Calculated properties

| formula | space group | system | method | remark | result |
|---|---|---|---|---|---|
| gaseous ZnEt(SiMe3) | - | name: ethyl(trimethylsilyl)zinc | binary-encounter-Bethe (BEB) theory on Hartree-Fock orbitals with an ωB97M-V threshold | not checked against measurements | total electron-impact ionization cross section at 70 eV 21.0 Å²; total electron-impact ionization cross section at 100 eV 20.3 Å²; total electron-impact ionization cross section at 200 eV 16.0 Å²; total electron-impact ionization cross section at 500 eV 9.54 Å²; total electron-impact ionization cross section at 1000 eV 5.86 Å² |
| p(2×2)-O/Ir(111) (0.25 ML, fcc hollow) | - | O atom (bonded to S, and to Ir of the surface; one of 2 alike) of intact adsorbed SO2, surface coverage 0.98 nm⁻² | r2SCAN+rVV10 | a bond of the surface opens | d(O–S) 1.54 Å; d(O–Ir_surf) 2.08 Å; height z (z = 0 at the top heavy atom of the adsorbate-free surface) 0.8 Å |
| B in place of one Ti atom in the top plane of the Si/Ti-terminated C54-TiSi2(131) surface | - | lattice parameters a < b < c, B moves off the lattice site on relaxation | rev-vdW-DF2 | this method missed its lab check on pure metals; metastable, as the impurity lies lower away from the site | substitution energy E_sub with BH3 gas minus 3/2 H2 as the B reservoir and solid Ti as the Ti reservoir 1.38 eV |
| aqueous [Ge(C6H4O7)(OH)2(H2O)]²⁻ | - | octahedral, singlet, ligand bound by 1 alcohol O and 2 carboxyl O; ligand, in any protonation state: citrate | ωB97M-V/SMD//B3LYP-D4 with 12 explicit outer waters | - | total outer-water charge (IAO) -0.52 e |
| an O vacancy in amorphous In-Ga-Zn oxide (In:Ga:Zn = 2:1:3) | - | mean over O sites bonded to 2 Ga + 1 Zn | r2SCAN | a learned potential made the glass; not checked against measurements | E − ⟨E⟩ over O sites at q = +2 0.05 eV |
| gaseous WPhF5 | - | name: pentafluoro(phenyl)tungsten | ωB97M-V//ωB97X-D3(BJ) | not checked against measurements | ionisation energy (vertical) 9.70 eV; adiabatic IE with rearrangement upon ionization 9.04 eV; vertical electron affinity EA_v 2.74 eV; EA_adiab 3.24 eV; E(neutral) − E(anion) at the anion's equilibrium geometry 3.74 eV |
| clean (111) surface of aluminum | - | band of the Al-Cl stretch of Cl bonded to Al (one mode per cell) at the reacting site after the step HfCl4 → HfCl3* + Cl*, A_cell = 1.1 nm² | r2SCAN+rVV10 | not checked against measurements; the product may have lower forms | IR intensity per cell from the dynamic dipole normal to the surface 12 km/mol |
| hydroxylated wurtzite ZnO(0001) with 5.6 bridging OH/nm² | - | reaction OH* + CF3COOH → O2CCF3* + H2O (surface group's replacement), lateral cell area of 1.08 nm² | RPBE//r2SCAN+rVV10 | not checked against measurements; no saddle was found; the polar slab has an unscreened field; the product isn't quite the equation's | overall energy barrier including desorption (largest rise from any state to a later one) 0.52 eV |
| surface reaction CH2OH_ads → CHOH_ads + H_ads on single-crystal Ru(10-15) | - | - | harmonic transition-state theory on optB88-vdW//rev-vdW-DF2 | the same calculation in rev-vdW-DF2 missed its lab check on barriers | decadic logarithm of the forward rate coefficient in s⁻¹ at 200 °C 9.3; decadic logarithm of the forward rate coefficient in s⁻¹ at 300 °C 10.0; decadic logarithm of the forward rate coefficient in s⁻¹ at 400 °C 10.6; log10 kb (s⁻¹ per site, unit coverages) at 300 °C 7.5 |
| the aqueous cleavage of the Si-O bond of SiF3-OPO(OH)2 (a cluster model of phosphosilicate glass) by HF2⁻ | - | 3 further explicit waters, etchant at 1 mol/L, associative path | LC-ωPBE-D3(BJ)/SMD//B3LYP-D4 | this method missed its lab check; the change with temperature is unreliable | log₁₀(k_TST/s⁻¹) per bond (80 °C, [etchant] = 1 M) 7.6 |
| a-InGaZnO4 obtained at a quenching rate of 3 K ps⁻¹ | - | In atom (bonded to 4 O and 1 H; to 5 O without the defect; 1.83 Å from the defect) at interstitial H (charge -1; as H on metal; nearest metals Zn at 1.6 Å, In at 1.8 Å, In at 3.4 Å, In at 3.4 Å and Zn at 3.4 Å) | r2SCAN | such values missed their lab check, which had only other elements; a learned potential made the glass; usually not the lowest form at this charge; includes a lasting rearrangement of the glass | ¹¹⁵In quadrupole coupling C_Q (eQV_zz/h) 359 MHz; quadrupolar asymmetry parameter ηQ 0.83 |
| aqueous [FeF6]³⁻ | - | octahedral, sextet | ωB97M-V/SMD//B3LYP-D4 with no outer waters | - | IAO charge on Fe 2.00 e; IAO atomic charge averaged over the F ligands -0.83 e; spin population at the Fe center 4.39 |
| gaseous AuCl(N2) | - | - | PBE0-D3(BJ) | - | d(Au-Cl), centre to ligand 2.202 Å; d(Au-N), centre to ligand 1.949 Å; q_IAO of the central Au 0.49 e; net atomic charge of the central gold atom by Bader partitioning 0.46 e |
| PtAl | P213, #198 | freestanding [110]-oriented nanowire, 1.2 nm in diameter,, Al27Pt27 per period, 54 atoms in total | r2SCAN | - | average bond length change upon relaxation from the ideal cut -1.2 %; maximum transverse internuclear separation d_max in the wire 11.1 Å |
| Si(100)-2×1:H, with a single H on every dimer atom | - | TiBr4 adsorbed, 10 Pa gas pressure, 1.18 nm² cell | transition-state theory on HSE06-D3(BJ)//r2SCAN+rVV10 | not checked against measurements | log10(θ) at adsorption-desorption equilibrium for the intact molecule, 250 °C, reactions ignored -7.4 |
| (100) surface of HfF4 | - | reaction Hf(hfac)2* + F* + Hhfac(g) → Hf(hfac)3* + HF(g) at a top Hf atom (originally bonded to 6 F), A = 1.52 nm² per surface cell | HSE06-D3(BJ)//r2SCAN+rVV10 | not checked against measurements; a state may be metastable; crowded by its periodic images | ligand-uptake reaction energy 0.79 eV |
| Ir2Al9 | P21/c, #14 | r2SCAN-relaxed structure, a < b < c | r2SCAN | - | Fermi velocity averaged over the Fermi surface 5.91 ×10⁵ m/s |
| the gas-phase reaction H2O + SiH(NH2)3 → H2 + Si(OH)(NH2)3 | - | second reactant: a molecular model of a hydride on nitride; surface modeled: silicon nitride | ωB97X-D3(BJ) | - | H-H distance (new bond in the first product) 0.76 Å; H-H Mayer bond order (new bond in the first product) 1.00; Si-O distance (new bond, second product) 1.65 Å; Mayer bond order of the second product's new silicon–oxygen bond 1.21; q(Si) (Hirshfeld, second product) 0.48 e |
| amorphous In-Ga-Zn oxide (In:Ga:Zn = 5:1:6) | - | Ga atom (neighbours O at 1.81, 1.82 and 1.84 Å; H at 1.67 Å; nearest metal In at 3.12 Å; 1.66 Å from the defect) at an O vacancy holding two H (charge +2; as one H on metal and a hydroxyl; the missing O was bonded to 2 In and 1 Ga; nearest metals Ga at 1.7 Å, In at 2.1 Å, Zn at 3.2 Å, In at 3.3 Å and Zn at 3.4 Å) | HSE06 ΔSCF on r2SCAN geometries | not checked against measurements; a learned potential made the glass; without the cell's charged background, about 0.2 eV higher per unit of positive charge | Ga 2p core-level binding energy shift relative to the Ga average in the defect-free film 0.43 eV |
| CH3NH2 adsorbed on Sc/Si-terminated ScSi(010) (axes c < a < b) | - | - | detailed balance with unit sticking on r2SCAN+rVV10//rev-vdW-DF2 | the same calculation in rev-vdW-DF2 missed its lab check on binding energies; the program warned about an electronic state | log10 k_des (s⁻¹) at 200 °C 3.8; log10 k_des (s⁻¹) at 300 °C 5.8; log10 k_des (s⁻¹) at 400 °C 7.3 |
| the reaction Ni(CH2CHCH2)(CH2CHCH)* → Ni(CH2CHCH2)* + CH2CHCH* on Ni(111) | - | - | r2SCAN+rVV10//rev-vdW-DF2 | the same calculation in rev-vdW-DF2 missed its lab check; the saddle has no imaginary mode on a rigid slab; the top lies below the separated reactants or products | activation energy from the adsorbed reactant 0.41 eV |
| amorphous Ga-Zn oxide (Ga:Zn = 2:1) | - | Ga atom (bonded to 4 O; 2.64 Å from the defect) at an O vacancy (charge +2; the missing O was bonded to 3 Ga; nearest metals Ga at 2.4 Å, Ga at 2.5 Å, Ga at 2.6 Å, Ga at 2.8 Å and Zn at 3.0 Å) | HSE06 on r2SCAN geometries | such values missed their lab check; a learned potential made the glass; includes a lasting rearrangement of the glass | ⁷¹Ga quadrupolar coupling constant C_Q 22.9 MHz |
| SiO2 on the polar faces of 4H-SiC (model 4) | - | C atom (bonded to 3 Si at 1.76 to 1.77 Å; 3.2 Å from the defect's centre; 1.5 Å into the 4H-SiC from the interface at the Si face (0001) of 4H-SiC) at a regular C-C bond with added H (charge -1; 0.5 Å into the 4H-SiC from the interface at the Si face (0001) of 4H-SiC) in a stack | PBEsol ΔSCF on HSE06 geometries | atoms' shifts narrowly missed their lab check; one small model of the interface; the named bond stays whole, and another breaks | ΔBE (C 1s, same atom, with defect minus without) -2.89 eV; initial-state part of the defect-induced C 1s BE shift (same atom, with vs. without the defect) -2.75 eV; contribution of final-state screening to the carbon 1s XPS shift compared with the same atom without the defect -0.14 eV |
| Cu | Fm-3m, #225 | Y substituting for Cu at the unstable stacking fault for 1/6[11-2] slip on (111) | r2SCAN | not checked against measurements | segregation energy at the site closest to the fault plane (negative = bound) -0.220 eV; Δγ per 1% of sites (dilute random solution estimate) -12.4 mJ/m² |